Calculated properties

Within PBEsol+DMFT, IrNi5 in No. 65 (at the lattice parameters of CoNi5) is found to have a max. long-lived d moment (PM state) of 0.181 Bohr magnetons, a max. d-shell μ_inst of 1.044 Bohr magnetons and a m*/m_band of 1.557.
As measured, UAsS (P4/nmm) has an ordered moment of 1.2 μB (ZrSiS type, for U). UAsS in No. 129 was studied in r2SCAN meta-GGA, where its density of states within about 0.2 eV of the Fermi energy equals 0.621 states/eV per atom, its spin polarization near E_F equals 73.16 % and its largest local spin magnetic moment μ_spin equals 2.392 Bohr magnetons.
Ta2Mo5 in No. 166 (biaxially strained by -1% in the (10-10) plane) was studied in r2SCAN meta-GGA, where its density of states within about 0.2 eV of the Fermi energy equals 0.437 states/eV per atom, its E(ε) − E(0) equals 4.158 meV per atom and its ⟨σ_∥⟩ (tension positive) equals -4.001 GPa.
When MoSe2 (phase not stated) is measured, the hole mass is 0.67 m_e (monolayer, spin-resolved, lighter of two spin-split valence bands). molybdenum diselenide (MoSe2) in No. 187 (at 0.5 GPa) was studied in GFN1-xTB (tight binding) (remark: doubtful: it relaxed to a cell whose proportions differ from the given one's by over 8%), where its harmonic mean of the directional hole effective masses equals 1.900 m_e.
Co3Cu5 in No. 123 was studied in HSE06 hybrid DFT, where its density of states within about 0.2 eV of the Fermi energy equals 0.341 states/eV per atom, its spin polarization near E_F equals -33.24 % and its largest local spin magnetic moment μ_spin equals 2.161 Bohr magnetons.
Within DFT (PBEsol), Co7Ag in Fmm2 (+3% biaxial strain in the (001) plane, other dimensions held) (remark: doubtful) is found to have an E(ε) − E(0) of 28.18 meV per atom.
Within rVV10, Mo2Re2S7Se in No. 156 is found to have a density of states within about 0.4 eV of the Fermi energy of 0.561 states/eV per atom.
As measured, unstrained ZrSe3 (ZrSe3 type, P21/m) has an optical gap of 1.25 eV. ZrSe3 in P21/m (+3% biaxial strain in the (001) plane) was studied in HSE03, where its calculated band gap E_g equals 1.14 eV.